First-principles data

Formula	Case	Theory	Remark	Result
aminated monoclinic HfO$_2$(001) covered with bridging NH$_2$ (3.8 per nm²) and bridging OH (3.8 per nm²)	band of the symmetric C-H stretch of CH3 bonded to Si (3 modes per cell) at the reacting site after the step N-H* + SiMe3(NMe2) → N-SiMe3* + HNMe2, 1.1 nm² supercell	r²SCAN+rVV10	such values missed their lab check in r2SCAN+rVV10; the product may have lower forms	intensity-weighted mean harmonic frequency 3000 1/cm; Morse estimate of the anharmonic vibrational wave number 2871 1/cm; harmonic vibrational frequency upon H-to-D isotopic substitution 2156 1/cm
amorphous mixed oxide of indium, gallium and zinc in the atomic proportions 2:1:2	O atom (of a hydroxyl; neighbours Zn at 1.96 Å (which has 4 O), Zn at 1.96 Å (4 O), Zn at 2.19 Å (5 O); H at 0.978 Å; 0.98 Å from the defect) at interstitial H (charge +1; as a hydroxyl; nearest metals Zn at 2.4 Å, Zn at 2.5 Å, Zn at 2.5 Å, In at 2.6 Å and In at 3.0 Å)	r²SCAN with half a core hole	such values missed their lab check; a learned potential made the glass; includes a lasting rearrangement of the glass	chemical shift of the O K absorption edge onset vs. the same atom with the defect absent 2.67 eV; ΔE$_{centroid}$ (O K-edge XAS, relative to the same atom without the defect) 1.55 eV